Computed values

vdW-DF-C09 run on CaPbSe2 in P4/mmm (remark: doubtful) finished: ΔE_mix vs. Fm-3m CaSe and Fm-3m PbSe = 15.85 meV atom⁻¹